1. atomic Cl adsorbed on Ni-terminated δ-Ni2Si(100) (axes b < a < c) precovered with 5.7 Cl per nm², surface cell area 1.05 nm²: rev-vdW-DF2 shortest bond from adsorbate Cl to surface Ni 2.22 Å